ScHf2Sb (Cmcm) by r2SCAN -> zz component of the Sc electric-field-gradient tensor in its principal axis system -3.36 ×10²¹ V/m², quadrupole asymmetry parameter for scandium 0.04, magnitude of e²qQ/h at the Sc site 17.9 MHz, highest Sc NQR frequency 3.83 MHz, zz component of the Sb electric-field-gradient tensor in its principal axis system -0.65 ×10²¹ V/m², quadrupole asymmetry parameter for antimony 0.00